{"formula": "Y2B2O4SeS", "sg": "Cm", "xc": "LDA", "remark": "doubtful", "hole effective mass mh* harmonically averaged over directions [m_e]": 0.746}
{"formula": "TiSi4C5", "sg": "Imm2", "xc": "PBEsol", "remark": "doubtful", "hole effective mass mh* harmonically averaged over directions [m_e]": 0.944}
{"formula": "K4CdAs2", "sg": "R-3m", "case": "at 2 GPa", "xc": "PBEsol", "hole effective mass mh* harmonically averaged over directions [m_e]": 1.926}
{"formula": "In3P2As", "sg": "C222", "xc": "r2SCAN", "hole effective mass mh* harmonically averaged over directions [m_e]": 0.121}
{"formula": "B5P2AsSb2", "sg": "C2", "xc": "GLLB-SC", "hole effective mass mh* harmonically averaged over directions [m_e]": 0.273}
{"formula": "BaBiAsO6", "sg": "P312", "xc": "r²SCAN+D3(BJ)", "remark": "doubtful", "hole effective mass mh* harmonically averaged over directions [m_e]": 5.592}
{"formula": "YScSb2O8", "sg": "I-4m2", "xc": "LDA", "remark": "doubtful", "hole effective mass mh* harmonically averaged over directions [m_e]": 2.502}
{"formula": "Ag2AsGaO4", "sg": "P-3m1", "xc": "PBEsol", "remark": "doubtful", "hole effective mass mh* harmonically averaged over directions [m_e]": 2.636}
{"formula": "MgHgS2", "sg": "Cm", "xc": "PBEsol+D3(BJ)", "hole effective mass mh* harmonically averaged over directions [m_e]": 0.392}
{"formula": "AcHgO6I", "sg": "P312", "xc": "r2SCAN", "hole effective mass mh* harmonically averaged over directions [m_e]": 4.505}
{"formula": "Zr4Se3S5", "sg": "Cm", "xc": "HSE06+D3(BJ)", "hole effective mass mh* harmonically averaged over directions [m_e]": 0.387, "shear modulus (VRH average) [GPa]": 26.67, "Young's modulus E in the Hill approximation [GPa]": 66.60, "ω_max(Γ) of the simulation cell [cm⁻¹]": 351.4, "E_mix (ref. ZrS2 and ZrSe2, both P63mc) [meV per atom]": 3.296, "Poisson's ratio (Hill)": 0.248}
{"formula": "SrHN", "sg": "I4mm", "xc": "PBEsol", "hole effective mass mh* harmonically averaged over directions [m_e]": 0.804, "shear modulus (VRH average) [GPa]": 25.05, "Young's modulus E in the Hill approximation [GPa]": 66.22, "elastic stiffness coefficient c11 [GPa]": 132.4, "elastic stiffness coefficient c12 [GPa]": 27.65}